DFT results

When a two-dimensional crystal of GeI2La2 (P-3m1) (2 layers) is calculated with rVV10, the cleavage energy is 0.27 J m-2. We ran rVV10 on a sheet of ZrSn2S4Se2 (C2/m) (1 layer) and found that its cleavage energy is 0.36 J m-2. We ran DFT-LDA on a two-dimensional crystal of Bi2Ge2Se5 (P-3m1) (1 layer) and found that its cleavage energy is 0.35 J m-2. We ran rVV10 on a sheet of InSnSe3 (P-31m) (1 layer) and found that its cleavage energy is 0.32 J m-2. When a two-dimensional crystal of HfS4Ti (C2/m) (4 layers) is calculated with rVV10, the cleavage energy is 0.42 J m-2. When a two-dimensional crystal of zirconium(IV) fluoride (ZrF4) (Ccce) (3 layers) is calculated with rVV10, the cleavage energy is 0.29 J m-2. When a sheet of Ca2SCl2 (R-3m) (2 layers) is calculated with rev-vdW-DF2, the cleavage energy is 0.17 J m-2. When a two-dimensional crystal of AsCdISr (R-3m) (2 layers) is calculated with PET-OMat-S+D3(BJ) (machine-learned potential), the cleavage energy is 0.21 J m-2.